We ran r²SCAN+rVV10 on SnAs4Te7 (space group P-3m1) and found that its main component V$_{zz}$ of the EFG tensor at Sn is 0.30 ×10²¹ V/m² and its EFG asymmetry (Sn) is 0.00.

When rhombohedral Mn1 Pd2 Sn4 (space group R$\bar{3}$m) is calculated with DFT (r2SCAN), the main component V$_{zz}$ of the EFG tensor at Mn is -5.80 ×10²¹ V/m², the EFG asymmetry (Mn) is 0.00, the absolute value of the nuclear quadrupole coupling constant of manganese is 46.3 MHz, the highest ν$_{NQR}$(Mn) is 13.9 MHz, the main component V$_{zz}$ of the EFG tensor at Pd is -1.28 ×10²¹ V/m² and the EFG asymmetry (Pd) is 0.00.

When cubic Ir1 Sn1 Ti6 (space group Pm$\bar{3}$) is calculated with DFT (r2SCAN), the main component V$_{zz}$ of the EFG tensor at Ti is -4.31 ×10²¹ V/m², the EFG asymmetry (Ti) is 0.38, the absolute value of the nuclear quadrupole coupling constant of titanium is 25.8 MHz, the highest ν$_{NQR}$(Ti) is 5.44 MHz, the main component V$_{zz}$ of the EFG tensor at Sn is 0.06 ×10²¹ V/m² and the EFG asymmetry (Sn) is 0.00.

When orthorhombic Mg4 Pd2 Rh1 (space group Cmmm) is calculated with DFT (r2SCAN), the main component V$_{zz}$ of the EFG tensor at Rh is 4.43 ×10²¹ V/m², the EFG asymmetry (Rh) is 0.49, the main component V$_{zz}$ of the EFG tensor at Pd is 2.65 ×10²¹ V/m², the EFG asymmetry (Pd) is 0.28, the absolute value of the nuclear quadrupole coupling constant of palladium is 42.3 MHz and the highest ν$_{NQR}$(Pd) is 12.5 MHz.

When orthorhombic Hf1 Pb2 S4 (space group Pbam) is calculated with r²SCAN+rVV10, the main component V$_{zz}$ of the EFG tensor at Pb is 14.8 ×10²¹ V/m², the EFG asymmetry (Pb) is 0.51, the main component V$_{zz}$ of the EFG tensor at Hf is -9.88 ×10²¹ V/m², the EFG asymmetry (Hf) is 0.69, the absolute value of the nuclear quadrupole coupling constant of hafnium is 805 MHz and the highest ν$_{NQR}$(Hf) is 164 MHz.

We ran DFT (r2SCAN) on orthorhombic Co3 Ga4 Hf2 (space group Fmmm) and found that its main component V$_{zz}$ of the EFG tensor at Hf is 11.8 ×10²¹ V/m², its EFG asymmetry (Hf) is 0.79, its absolute value of the nuclear quadrupole coupling constant of hafnium is 958 MHz, its highest ν$_{NQR}$(Hf) is 192 MHz, its main component V$_{zz}$ of the EFG tensor at Ga is -6.21 ×10²¹ V/m² and its EFG asymmetry (Ga) is 0.55.

We ran DFT (r2SCAN) on tetragonal C1 Ca1 Pd1 Rh2 (space group P4/mmm) and found that its main component V$_{zz}$ of the EFG tensor at Pd is -3.25 ×10²¹ V/m², its EFG asymmetry (Pd) is 0.00, its absolute value of the nuclear quadrupole coupling constant of palladium is 51.9 MHz, its highest ν$_{NQR}$(Pd) is 15.6 MHz, its main component V$_{zz}$ of the EFG tensor at C is 2.25 ×10²¹ V/m² and its EFG asymmetry (C) is 0.00.

We ran DFT (r2SCAN) on rhombohedral Au1 F1 O2 Sr2 (space group R$\bar{3}$m) and found that its main component V$_{zz}$ of the EFG tensor at Sr is 14.9 ×10²¹ V/m², its EFG asymmetry (Sr) is 0.00, its absolute value of the nuclear quadrupole coupling constant of strontium is 110 MHz, its highest ν$_{NQR}$(Sr) is 18.4 MHz, its main component V$_{zz}$ of the EFG tensor at O is 11.4 ×10²¹ V/m² and its EFG asymmetry (O) is 0.00.

When SrY2Au2 (space group P4/mbm) is calculated with DFT (r2SCAN), the main component V$_{zz}$ of the EFG tensor at Sr is 8.36 ×10²¹ V/m², the EFG asymmetry (Sr) is 0.00, the absolute value of the nuclear quadrupole coupling constant of strontium is 61.7 MHz, the highest ν$_{NQR}$(Sr) is 10.3 MHz, the main component V$_{zz}$ of the EFG tensor at Y is 7.17 ×10²¹ V/m² and the EFG asymmetry (Y) is 0.34.

When Bi4GeSe7 (space group P-3m1) is calculated with r²SCAN+rVV10, the main component V$_{zz}$ of the EFG tensor at Ge is 0.32 ×10²¹ V/m², the EFG asymmetry (Ge) is 0.00, the absolute value of the nuclear quadrupole coupling constant of germanium is 1.53 MHz and the highest ν$_{NQR}$(Ge) is 0.254 MHz.

We ran DFT (r2SCAN) on hexagonal Mo1 P1 Zr1 (space group P$\bar{6}$2m) and found that its main component V$_{zz}$ of the EFG tensor at Zr is 4.80 ×10²¹ V/m², its EFG asymmetry (Zr) is 0.79, its absolute value of the nuclear quadrupole coupling constant of zirconium is 20.4 MHz, its highest ν$_{NQR}$(Zr) is 5.59 MHz, its main component V$_{zz}$ of the EFG tensor at Mo is 4.42 ×10²¹ V/m² and its EFG asymmetry (Mo) is 0.10.

We ran r²SCAN+U on spinel Mn$_2$FeO$_4$ (space group I4$_1$/amd) and found that its main component V$_{zz}$ of the EFG tensor at O is -2.69 ×10²¹ V/m², its EFG asymmetry (O) is 0.20, its absolute value of the nuclear quadrupole coupling constant of oxygen is 1.66 MHz and its highest ν$_{NQR}$(O) is 0.495 MHz.